DFT results

ordered Mg$_{0.5}$Zn$_{0.5}$O (R$\bar{3}$m) by GGA-PBE → volume 9.9 Å³/atom
La$_{2}$ScBiO$_{6}$ (lanthanum scandium bismuth oxide) (Fm$\bar{3}$m) by r²SCAN → volume 15.4 Å³/atom
Mn$_{3}$CoCu$_{2}$Al$_{6}$ intermetallic (P2/m), under 4.5 GPa by SevenNet-0 (machine-learned potential) → volume 12.4 Å³/atom
PbSi$_{3}$C$_{2}$Ge$_{2}$ (P3m1) by DFT-LDA → volume 15.9 Å³/atom